compound & space group & case & functional & remark & substitution energy [eV] \\
\hline
AuCu7Sn8 & P2/m & As substituting for Sn (site 3 of 3), 1 in 16 & SOGGA & doubtful: it includes the strain energy of another functional's geometry & 0.42 \\
SeTeZn$_{2}$ & No. 115 & Sb on the Se site, substituted fraction x = 1/8 & PBEsol & - & 1.99 \\
NiPt$_{3}$Se$_{8}$ & No. 166 & Au on the Pt site, substituted fraction x = 1/12 & r2SCAN+rVV10 & - & 1.78 \\
Mo3Al2C & P4132 & Zr substituting for Mo, 1 in 12 & WC & doubtful: it includes the strain energy of another functional's geometry & -0.94 \\
chalcopyrite MgP$_{2}$Si & No. 122 & Sn on the Mg site, substituted fraction x = 1/10 & PET-MAD-S 1.6 (machine-learned potential) & - & 2.54 \\
Ra2ZnTeO6 & Fm-3m & Cu substituting for Zn, 1 in 4 & PBEsol & - & 2.36 \\
TiBr2I & Cmcm & Ni substituting for Ti, 1 in 8 & rVV10 & - & 2.51 \\
PdAuAgIn & I-4m2 & Pt substituting for Pd, 1 in 8 & HSE06 & - & 0.31 \\
Ge7SSe3Te3 & Cm & Bi substituting for Ge (site 2 of 7), 1 in 28 & HSE06 & - & 0.69 \\
Cu$_{6}$Ni$_{5}$Rh & No. 10 & Al on the Ni site (next to 8 Cu and 4 Ni), substituted fraction x = 1/10 & PBEsol & - & -1.67 \\
Ba4AgIn & P4/mmm & Cd substituting for Ag, 1 in 4 & r2SCAN & - & -0.36 \\
B$_{2}$NiTi$_{2}$ & No. 127 & Co on the Ni site, substituted fraction x = 1/8 & HSE06 & - & 0.21 \\
MgIn8 & I4/mmm & Cu substituting for Mg, 1 in 4 & PET-MAD-S 1.6 (machine-learned potential) & doubtful: it relaxed to a cell whose proportions differ from the given one's by over 8% & 1.00 \\
cubic perovskite SrFeO3 & Pm-3m & Al substituting for Fe, 1 in 8 & r2SCAN & doubtful & -3.31 \\
N$_{2}$PSnTi$_{4}$ & No. 187 & Zr on the Ti site (site 2 of 2), substituted fraction x = 1/16 & PBEsol & - & 0.16 \\
pyrite-type O$_{2}$Sn & No. 205 & Mg on the Sn site, substituted fraction x = 1/16 & N12 & - & 1.95 \\